ScY₂AlN₄ [I4̄] / PBEsol / ρ_calc: 4.285 g cm⁻³ / mean NN distance: 2.039 Å / unit-cell parameter a: 4.969 Å / unit-cell parameter c: 9.598 Å / mean distance d_avg of the 4 nearest atoms from the Y site: 2.250 Å
CaZn₂In [P4/mmm] / GAM / ΔE_f: -0.1 eV/atom